At the hybrid DFT (HSE06) level, monoclinic CuNiF8 in C2/c shows a calculated band gap Eg of 2.43 eV. According to hybrid DFT (HSE06), NaBiO2 in Cc has a calculated band gap Eg of 2.19 eV. At the GW (G0W0 from HSE06) level, tetragonal Na4CdOF4 in P4/nmm shows a calculated band gap Eg of 3.03 eV. According to DFT (r2SCAN), Al2B5 in Cmmm has a calculated band gap Eg of 0.00 eV. According to GW (G0W0 from r2SCAN), Rb2PbSn in C2/c (start: r²SCAN) has a calculated band gap Eg of 1.29 eV. According to hybrid DFT (HSE06), Ta2VO6 in P42/mnm has a calculated band gap Eg of 1.62 eV. As measured, Ge0.5Si0.5 (alloy, amorphous) has an optical gap of 1.43 eV (film, hydrogenated a-Si,Ge:H, about 50 at.% Ge, magnetron sputtered, Tauc plot). At the hybrid DFT (HSE06) level, wurtzite Ge0.5Si0.5 in P63mc shows a calculated band gap Eg of 0.96 eV. At the r2SCAN+rVV10 level, monoclinic CuTaWO7 in C2/m shows a calculated band gap Eg of 0.00 eV. Measurements on ZrO2 (P42/nmc) find a band gap of 5.8 eV (tetragonal). According to hybrid DFT (HSE06), tetragonal ZrO2 has a calculated band gap Eg of 5.74 eV. According to DFT (r2SCAN), cubic MnN in Fm-3m (spin-unpolarized) has a calculated band gap Eg of 0.00 eV. At the r2SCAN+rVV10 level, monoclinic Ni4Pd in Cm shows a calculated band gap Eg of 0.00 eV. According to hybrid DFT (HSE06), orthorhombic YCuTeS in Pnma has a calculated band gap Eg of 1.69 eV.